With PET-OMat-S (machine-learned potential), we obtain for ceria (CeO$_2$) (-1% uniaxial strain parallel to [110]) a strain energy E$_s$ of 0.672 meV/atom and a tension-positive uniaxial stress of -1.596 GPa.
With PBE, we obtain for Cu$_5$Zn$_8$ [#217] (+0.5% (001) biaxial strain) a strain energy E$_s$ of 0.282 meV/atom and an average in-plane stress (σ$_{xx}$ + σ$_{yy}$)/2 (tensile > 0) of 1.014 GPa.
Calculations on YScAuGa [#215] (under biaxial strain of +1.6% in the (001) plane, other dimensions fixed) with PBEsol yield a strain energy E$_s$ of 5.637 meV/atom and an average in-plane stress (σ$_{xx}$ + σ$_{yy}$)/2 (tensile > 0) of 2.863 GPa.
With PET-OMat-S (machine-learned potential), we obtain for AuIn2Sn2 [C2/c] (+3.6% uniaxial strain along [001]) a strain energy E$_s$ of 2.927 meV/atom and a tension-positive uniaxial stress of 1.019 GPa.
With SevenNet-0 (machine-learned potential), we obtain for MnFePtNi$_9$ [#38] (+1.2% (001) biaxial strain) a strain energy E$_s$ of 2.998 meV/atom and an average in-plane stress (σ$_{xx}$ + σ$_{yy}$)/2 (tensile > 0) of 3.477 GPa.
Calculations on Zr$_3$Si$_3$N$_8$ [#146] (+0.8% uniaxial strain parallel to [0001]) with SevenNet-l3i5 (machine-learned potential) yield a strain energy E$_s$ of 0.702 meV/atom and a tension-positive uniaxial stress of 2.340 GPa.
Calculations on HfS$_3$ [#11] (+4.5% (001) biaxial strain) with SevenNet-l3i5+D3(BJ) (machine-learned potential) yield a strain energy E$_s$ of 23.40 meV/atom and an average in-plane stress (σ$_{xx}$ + σ$_{yy}$)/2 (tensile > 0) of 4.027 GPa.
With PBE, we obtain for a two-dimensional structure of Hf$_4$S$_3$Te$_3$Se$_2$ (ε$_{biax}$ = +1% in plane) a strain energy E$_s$ of 1.652 meV/atom and a mean in-plane stress (σ$_{xx}$ + σ$_{yy}$)/2 (negative in compression) of 0.759 N/m.
With Tersoff (force field), we obtain for Ge$_5$Si$_3$ [#8] (+1% (001) biaxial strain) a strain energy E$_s$ of 2.327 meV/atom and an average in-plane stress (σ$_{xx}$ + σ$_{yy}$)/2 (tensile > 0) of 1.704 GPa.
With LDA, we obtain for BN [#42] (-2.4% (010) biaxial strain) a strain energy E$_s$ of 38.17 meV/atom and an average in-plane stress (σ$_{xx}$ + σ$_{yy}$)/2 (tensile > 0) of -31.68 GPa.
Calculations on rock-salt YN [Fm-3m] (-0.8% uniaxial strain along [110]) with PET-OMat-S+D3(BJ) (machine-learned potential) yield a strain energy E$_s$ of 0.897 meV/atom and a tension-positive uniaxial stress of -2.454 GPa.
With PET-MAD-S 1.6+D3(BJ) (machine-learned potential), we obtain for Cs2LiInCl6 [P4/mmm] (+1.2% uniaxial strain along [110]) a strain energy E$_s$ of 0.527 meV/atom and a tension-positive uniaxial stress of 0.499 GPa.